DFT results

crystal & symmetry & theory & result \\
\hline
cubic Sc6Au2CO & Fm-3m & r2SCAN & site-projected magnetic moment of Sc 0.10 μB; site-projected magnetic moment of Au 0.06 μB \\
PuICl2 & Cmcm & r2SCAN+rVV10 & site-projected magnetic moment of Pu 4.80 μB; site-projected magnetic moment of I -0.04 μB \\
monoclinic Ba2NpF8 & C2/m & r2SCAN & site-projected magnetic moment of Np 2.58 μB \\
trigonal KNiIrCl6 & P312 & r2SCAN+U+rVV10 & site-projected magnetic moment of Ni 1.68 μB; site-projected magnetic moment of Cl 0.04 μB \\
cubic Ce6Mg23As & Fm-3m & r2SCAN & site-projected magnetic moment of Ce 1.07 μB; site-projected magnetic moment of As -0.04 μB \\
monoclinic Cu2NpCl6 & P21/c & r2SCAN+U+rVV10 & site-projected magnetic moment of Np 2.89 μB \\
hexagonal Ba3LaIr2O9 & P63/mmc & r2SCAN & site-projected magnetic moment of Ir 0.18 μB \\
Cu3Mn(SeO3)4 & P-1 & r2SCAN+U & site-projected magnetic moment of Mn 4.11 μB \\
MoIr2Al8 & Immm & r2SCAN & site-projected magnetic moment of Mo 0.40 μB \\
Rb5UF9 & Cmc21 & r2SCAN+U & site-projected magnetic moment of U 1.69 μB \\
tetragonal Sc12GaAl3 & P4/mmm & r2SCAN & site-projected magnetic moment of Ga -0.08 μB \\
Sr2HfIrO6 & C2/m & r2SCAN & site-projected magnetic moment of Ir 0.45 μB \\